{"formula": "BaLaAlS4", "sg": "P21/m, monoclinic", "xc": "r2SCAN+rVV10", "remark": "has imaginary modes", "wavenumber of the most imaginary phonon mode [cm⁻¹]": -53, "maximum phonon wavenumber [cm⁻¹]": 513, "maximum longitudinal phonon frequency at the Gamma point [cm⁻¹]": 513}
{"formula": "Mg2MnTiN4", "sg": "P2/m, monoclinic", "xc": "r2SCAN", "remark": "has imaginary modes", "wavenumber of the most imaginary phonon mode [cm⁻¹]": -67, "maximum phonon wavenumber [cm⁻¹]": 723}
{"formula": "CsMnHP3O10", "sg": "C2", "xc": "r2SCAN+U", "remark": "has imaginary modes", "wavenumber of the most imaginary phonon mode [cm⁻¹]": -448, "maximum phonon wavenumber [cm⁻¹]": 1355, "maximum longitudinal phonon frequency at the Gamma point [cm⁻¹]": 1353}
{"formula": "Ba4ZrTi3O12", "sg": "I4mm", "xc": "r2SCAN", "remark": "has imaginary modes", "wavenumber of the most imaginary phonon mode [cm⁻¹]": -234, "maximum phonon wavenumber [cm⁻¹]": 794}
{"formula": "Cu2As2O7 (copper pyroarsenate)", "sg": "C2/m, monoclinic", "xc": "r2SCAN", "remark": "has imaginary modes", "wavenumber of the most imaginary phonon mode [cm⁻¹]": -90, "maximum phonon wavenumber [cm⁻¹]": 1020, "maximum longitudinal phonon frequency at the Gamma point [cm⁻¹]": 1020}
{"formula": "Li2NbF6", "sg": "P-31m, trigonal", "xc": "r2SCAN", "remark": "has imaginary modes", "wavenumber of the most imaginary phonon mode [cm⁻¹]": -111, "maximum phonon wavenumber [cm⁻¹]": 649}
{"formula": "K3YV2O8", "sg": "P-3m1", "xc": "r2SCAN", "remark": "has imaginary modes", "wavenumber of the most imaginary phonon mode [cm⁻¹]": -52, "maximum phonon wavenumber [cm⁻¹]": 1011, "maximum longitudinal phonon frequency at the Gamma point [cm⁻¹]": 1011}
{"formula": "Sr3P2O2S6", "sg": "P-3m1, trigonal", "xc": "r2SCAN", "remark": "has imaginary modes", "wavenumber of the most imaginary phonon mode [cm⁻¹]": -81, "maximum phonon wavenumber [cm⁻¹]": 1146, "maximum longitudinal phonon frequency at the Gamma point [cm⁻¹]": 1146}
{"formula": "1T-VS2", "sg": "P-3m1", "xc": "r2SCAN+rVV10", "remark": "has imaginary modes", "wavenumber of the most imaginary phonon mode [cm⁻¹]": -61}
{"formula": "Rb3Ac(BO3)2", "sg": "P-3m1", "xc": "r2SCAN", "remark": "has imaginary modes", "wavenumber of the most imaginary phonon mode [cm⁻¹]": -26, "maximum phonon wavenumber [cm⁻¹]": 1306, "maximum longitudinal phonon frequency at the Gamma point [cm⁻¹]": 1304}
{"formula": "SrCuScTeS2", "sg": "Cmcm, orthorhombic", "xc": "r2SCAN", "remark": "has imaginary modes", "wavenumber of the most imaginary phonon mode [cm⁻¹]": -25, "maximum phonon wavenumber [cm⁻¹]": 322, "maximum longitudinal phonon frequency at the Gamma point [cm⁻¹]": 322}
{"formula": "NaSO2", "sg": "P2/c", "xc": "r2SCAN", "remark": "has imaginary modes", "wavenumber of the most imaginary phonon mode [cm⁻¹]": -20, "maximum phonon wavenumber [cm⁻¹]": 1132, "maximum longitudinal phonon frequency at the Gamma point [cm⁻¹]": 1132}
{"formula": "SrBi2Ta2O9 (strontium bismuth tantalate)", "sg": "I4/mmm, tetragonal", "xc": "r2SCAN", "remark": "has imaginary modes", "wavenumber of the most imaginary phonon mode [cm⁻¹]": -109, "maximum phonon wavenumber [cm⁻¹]": 965, "maximum longitudinal phonon frequency at the Gamma point [cm⁻¹]": 785}
{"formula": "MgHfO3 (magnesium hafnate)", "sg": "Pnma, orthorhombic", "xc": "r2SCAN", "remark": "has imaginary modes", "wavenumber of the most imaginary phonon mode [cm⁻¹]": -132, "maximum phonon wavenumber [cm⁻¹]": 769}
{"formula": "NdTa3O9", "sg": "P21/m, monoclinic", "xc": "r2SCAN", "remark": "has imaginary modes", "wavenumber of the most imaginary phonon mode [cm⁻¹]": -55, "maximum phonon wavenumber [cm⁻¹]": 964}
{"formula": "La2MnSnO6", "sg": "R-3, rhombohedral", "xc": "r2SCAN+U", "remark": "has imaginary modes", "wavenumber of the most imaginary phonon mode [cm⁻¹]": -33, "maximum phonon wavenumber [cm⁻¹]": 649}
{"formula": "YAg3F7", "sg": "Cm, monoclinic", "xc": "r2SCAN", "remark": "has imaginary modes", "wavenumber of the most imaginary phonon mode [cm⁻¹]": -68}
{"formula": "CoC4N2H4Cl2", "sg": "Cmmm", "xc": "r2SCAN+rVV10", "remark": "has imaginary modes", "wavenumber of the most imaginary phonon mode [cm⁻¹]": -48, "maximum phonon wavenumber [cm⁻¹]": 3244}
{"formula": "C4H7InO5", "sg": "Cmcm", "xc": "r2SCAN+rVV10", "remark": "has imaginary modes", "wavenumber of the most imaginary phonon mode [cm⁻¹]": -199, "maximum phonon wavenumber [cm⁻¹]": 3845, "maximum longitudinal phonon frequency at the Gamma point [cm⁻¹]": 3845}
{"formula": "Cs2GaH3P4O14", "sg": "P21/c, monoclinic", "xc": "r2SCAN", "remark": "has imaginary modes", "wavenumber of the most imaginary phonon mode [cm⁻¹]": -424, "maximum phonon wavenumber [cm⁻¹]": 2863, "maximum longitudinal phonon frequency at the Gamma point [cm⁻¹]": 2863}
{"formula": "SbNS", "sg": "P21/c, monoclinic", "xc": "r2SCAN+rVV10", "remark": "has imaginary modes", "wavenumber of the most imaginary phonon mode [cm⁻¹]": -19, "maximum phonon wavenumber [cm⁻¹]": 2396}
{"formula": "SrAg2CuF6", "sg": "P21/c", "xc": "r2SCAN", "remark": "has imaginary modes", "wavenumber of the most imaginary phonon mode [cm⁻¹]": -13, "maximum phonon wavenumber [cm⁻¹]": 495, "maximum longitudinal phonon frequency at the Gamma point [cm⁻¹]": 495}
{"formula": "MgGeF6 (magnesium hexafluorogermanate)", "sg": "Fm-3m, cubic", "xc": "r2SCAN", "remark": "has imaginary modes", "wavenumber of the most imaginary phonon mode [cm⁻¹]": -60, "maximum phonon wavenumber [cm⁻¹]": 729, "maximum longitudinal phonon frequency at the Gamma point [cm⁻¹]": 729}
{"formula": "NaZr2VF11", "sg": "C2/m, monoclinic", "xc": "r2SCAN+U", "remark": "has imaginary modes", "wavenumber of the most imaginary phonon mode [cm⁻¹]": -59, "maximum phonon wavenumber [cm⁻¹]": 664, "maximum longitudinal phonon frequency at the Gamma point [cm⁻¹]": 664}
{"formula": "YRh3O6", "sg": "Cmmm", "xc": "r2SCAN", "remark": "has imaginary modes", "wavenumber of the most imaginary phonon mode [cm⁻¹]": -37}
{"formula": "Pb5(PO4)3Br", "sg": "P63/m", "xc": "r2SCAN", "remark": "has imaginary modes", "wavenumber of the most imaginary phonon mode [cm⁻¹]": -46, "maximum phonon wavenumber [cm⁻¹]": 1089}
{"formula": "PbS (lead(II) sulfide)", "sg": "Cmcm, orthorhombic", "xc": "r2SCAN+rVV10", "remark": "has imaginary modes", "wavenumber of the most imaginary phonon mode [cm⁻¹]": -14, "maximum phonon wavenumber [cm⁻¹]": 272, "maximum longitudinal phonon frequency at the Gamma point [cm⁻¹]": 269, "experiment": "PbS (cubic, Fm-3m): zone-centre LO phonon 212 cm⁻¹"}
{"formula": "BaSc(PO4)2", "sg": "P-3m1, trigonal", "xc": "r2SCAN", "remark": "has imaginary modes", "wavenumber of the most imaginary phonon mode [cm⁻¹]": -31}
{"formula": "LaAg2CuF8", "sg": "P-1, triclinic", "xc": "r2SCAN", "remark": "has imaginary modes", "wavenumber of the most imaginary phonon mode [cm⁻¹]": -34}
{"formula": "SrCa2RhO5", "sg": "Immm, orthorhombic", "xc": "r2SCAN", "remark": "has imaginary modes", "wavenumber of the most imaginary phonon mode [cm⁻¹]": -106}
{"formula": "CaF2-type uranium dinitride", "xc": "r2SCAN", "remark": "has imaginary modes", "wavenumber of the most imaginary phonon mode [cm⁻¹]": -147, "maximum phonon wavenumber [cm⁻¹]": 701, "maximum longitudinal phonon frequency at the Gamma point [cm⁻¹]": 588}
{"formula": "CuHfF6", "sg": "Fm-3m", "xc": "r2SCAN", "remark": "has imaginary modes", "wavenumber of the most imaginary phonon mode [cm⁻¹]": -52, "maximum phonon wavenumber [cm⁻¹]": 680}